Computed values

r2SCAN+rVV10 predicts that HgBe4Se5 (P3, No. 143) has a total magnetic moment per atom of 0.00 μB per atom. PBEsol+DMFT at 600 K with a fixed double counting, paramagnetic gives Sc4Ni2Tl5 (P2/m, No. 10) an Eg (DMFT, paramagnetic) of 0.0 eV, a DMFT quasiparticle mass enhancement m*/mb of 1.00, a coefficient of the T-linear electronic heat capacity per formula unit in DMFT of 15.4 mJ/(mol K²), a maximum DMFT instantaneous local moment √⟨m_z²⟩ of 1.01 Bohr magnetons and a largest screened local moment along one axis from paramagnetic DMFT of 0.00 Bohr magnetons. diffusion Monte Carlo on cohesion (with LDA's fixed nodes) gives YSbO4 (P2/c, No. 13) an E_coh (DMC) of 5.77 eV/atom. In experiments on CoS (P63/mmc), the formation enthalpy is -85 kJ/mol (298 K). r²SCAN gives CoS (P4_2/mnm, No. 136) a formation energy of -0.45 eV/atom. r2SCAN+DMFT at 600 K with a fixed double counting, paramagnetic predicts that Zr2Mn3Si (P6_3/mmc, No. 194) (double counting: fixed, bands: r2scan, kelvin: 600) has an Eg (DMFT, paramagnetic) of 0.0 eV, a DMFT quasiparticle mass enhancement m*/mb of 1.50, a coefficient of the T-linear electronic heat capacity per formula unit in DMFT of 19.4 mJ/(mol K²), a largest screened local moment along one axis from paramagnetic DMFT of 0.51 Bohr magnetons and a maximum DMFT instantaneous local moment √⟨m_z²⟩ of 2.02 Bohr magnetons. r²SCAN gives Sc2PtAl (P4/mmm, No. 123) a total magnetic moment per atom of 0.00 μB per atom. r2SCAN+rVV10 gives Bi4OTe3IF3 (R-3m, No. 166) a formation energy of -1.17 eV/atom. G0W0 with the Bethe-Salpeter equation (from r2SCAN) predicts that MgB2O4 (C2/c, No. 15) (remark: estimated for the indirect exciton, with the direct one at 9.93 eV) has a calculated optical energy gap from BSE on top of G0W0 of 9.68 eV. GGA-PBEsol predicts that the (100) surface of Mn2NbAl (Fm-3m) has a surface energy γ of 2.58 J m⁻². r²SCAN predicts that ScZr3N5 (P21/m) has a formation energy of -1.84 eV/atom. r²SCAN predicts that the Al2SiO5 (021) surface (Cmc2_1, No. 36) has a surface energy γ of 1.52 J m⁻². r²SCAN gives Sc2MnAlB2 (Cm, No. 8) a bulk modulus B of 97 GPa. r²SCAN predicts that Ba2MgAlN3 (P-1) has a total magnetic moment per atom of 0.00 μB per atom. r²SCAN predicts that NaMoRe2O6 (P6_3/mcm, No. 193) has a total magnetic moment per atom of 0.00 μB per atom. r²SCAN gives Na3MoN3 (Cc, No. 9) a crystallographic density Dx of 3.18 g cm⁻³ and a cohesive energy per atom of 3.83 eV/atom. r2SCAN+U gives Ni2ZrO4 (Pc) a cell volume per atom of 10.4 Å³ per atom. r²SCAN predicts that PtAu2ZrO5 (Pm, No. 6) has a total magnetic moment per atom of 0.00 μB per atom. r2SCAN+U predicts that MnGeO4 (I4_1md, No. 109) (remark: not an altermagnet) has a maximum spin polarization of the current over all directions of 0.00 %, a largest altermagnetic band splitting of 0.00 eV and an avg. altermagnetic splitting ΔE_avg of 0.000 eV. r²SCAN predicts that Y2MgPdO5 (P2_1/m, No. 11) has a calculated energy band gap of 2.32 eV. r²SCAN predicts that the (102) surface of BaSrYCu4O8 (Amm2) has a surface energy γ of 0.94 J m⁻². r2SCAN+U gives Sr3Co2O6 (Cmce, No. 64) an elastic shear modulus of 60 GPa and a modulus of elasticity of 152 GPa. r2SCAN, static, by perturbation theory predicts that P2SeS4 (C2, No. 5) has a zero-frequency second-order non-linear optical coefficient d of the powder of 18.04 pm/V and a static SHG d_max (parallel polarizations) of 27.43 pm/V. r²SCAN predicts that the MgZr2CN2 (01-15) surface (R3m, No. 160) (remark: may be polar) has a surface energy γ of 1.54 J m⁻². LDA+U predicts that CuMn3O4 (C2/m, No. 12) has a turn angle per unit length of the magnetic spiral by the generalized Bloch theorem (GBT) of 471 ° per nm. r²SCAN gives BaGa2GeTe5 (Pc, No. 7) a formation energy of -0.71 eV/atom. r²SCAN predicts that ThZr2Fe9 (R-3m) has a bulk modulus B of 137 GPa. r²SCAN gives MnHf2TaN5 (P1, No. 1) a crystallographic density Dx of 9.66 g cm⁻³, an energy above the convex hull of competing phases of 50 meV/atom and a cohesive energy per atom of 6.72 eV/atom. r²SCAN predicts that BaCuGaP2 (P21/c) has a cell volume per atom of 21.3 Å³ per atom. r²SCAN gives the FeCoAl3 (11-20) surface (P3m1, No. 156) an electron work function of 4.55 eV. r2SCAN+U gives MoBO3 (R-3c, No. 167) a bulk modulus B of 192 GPa. r²SCAN gives YFe2GeSi (I4mm, No. 107) a formation energy of -0.53 eV/atom. r2SCAN+rVV10 predicts that PbMgCd4O2(OH)6F4 (Pm, No. 6) has an energy above the convex hull of competing phases of 12 meV/atom and a cohesive energy per atom of 3.79 eV/atom.